Simulation summary

| Compound | Space group | Functional | Result |
|---|---|---|---|
| MgMn3CoNi3 | #47 | DFT-r2SCAN | density ρ 7.10 g/cc; atomization energy per atom 3.99 eV per atom; density of states at the Fermi level 0.18 per eV per atom |
| Ac2Ti2As2O3 | #139 | DFT-r2SCAN | shear elastic modulus 56.5 GPa; E 141 GPa |